Computed values

crystal  space group  case  method  remark  result  experiment
Hf2Cr3Ir  P63/mmc  neutral Ir vacancy, 36-atom cell  HISS  -  density of states within about 0.4 eV of the Fermi energy 0.574 states/eV per atom  -
Hg2Zn5Se2Te5  P1, No. 1  neutral Hg vacancy (VHg) (next to 1 Se and 3 Te), 28 atoms per supercell  DFT (r2SCAN)  -  mean outward relaxation of the nearest neighbours around the defect -0.309 angstrom; max. displacement of host atoms 0.420 angstrom  -
(101)-oriented tetragonal rutile vanadium dioxide surface  -  t_film = 4.8 Å  PBEsol+SOC  -  workfunction 5.13 eV  VO2 (P21/c): work function = 4.81 eV
WIr intermetallic  -  thin film exposing the (110) face, approximately 8 Å thick, {100} in cubic notation  DFT (PBEsol)  -  lattice parameter a 3.885 angstrom; b-axis lattice constant 3.901 angstrom; average nearest-neighbor distance ⟨d_NN⟩ 2.645 angstrom; out-of-plane distance between the outermost atoms 5.656 angstrom  -
MoIr3  P63/mmc  Zr substituting for Ir, 16.7% Zr  hybrid DFT (HSE06)  -  density of states within about 0.4 eV of the Fermi energy 0.527 states/eV per atom  -
ordered PtS0.5Te1.5  -  neutral Pt vacancy (VPt) (next to 1 S and 5 Te) in a sheet, 36 atoms per supercell  DFT (r2SCAN)  doubtful: the cell, or its vacuum, may be too small for this result  calculated maximum gap around the Fermi energy 0.811 eV; calculated electronic gap between occupied and empty levels 0.811 eV  -
beta-bismuth tantalate  -  Hf substitutional on Ta (HfTa) (site 2 of 2), site fraction 1/4  AM05  doubtful: the moment doesn't fit the electron count, so bands are partly filled on this k-mesh  net spin magnetic moment per cell 0.882 μB; max. atomic spin moment m_s 0.158 μB  -
CsAuC2  C2/m  -  GAM  -  volume 31.0 Å^3/atom  -
HgZn2SSe2  I-4m2, No. 119  -  DFT (r2SCAN)  -  ΔE_f -0.66 eV/atom  -
ordered InAs0.2Sb0.8  C2/m, No. 12  -  DFT (PBEsol)  -  lattice parameter a 7.240 angstrom; b-axis lattice constant 4.180 angstrom; lattice constant c 17.66 angstrom  -
Y5FeTe4  I4/m  -  vdW-DF3-opt2  -  density of states within about 0.4 eV of the Fermi energy 0.659 states/eV per atom  -
AlB2-type YB2  P6/mmm  In substituting for Y, 1 in 8  rMS-RPBEl  -  density of states within about 0.4 eV of the Fermi energy 0.295 states/eV per atom  -
tungsten aluminum selenide W4AlSe8  F-43m, No. 216  (001) face, t_film = 15.2 Å  DFT (PBEsol)  -  workfunction 4.66 eV  -
Au6Sn2Bi intermetallic  C2/c, No. 15  (001) face, t_film = 7.0 Å  hybrid DFT (HSE06)  -  workfunction 4.33 eV  -
ordered Na0.25Li0.75S  C222, No. 21  -  DFT (PBEsol)  -  mean electronic dielectric constant ε_∞ 3.845; long-wavelength refractive index n_∞ averaged over polarisation directions 1.961  -
Nb2Ru intermetallic  P-3m1, No. 164  (10-10) face, t_film = 11.7 Å  AM05  -  calculated bandgap 0.00 eV  -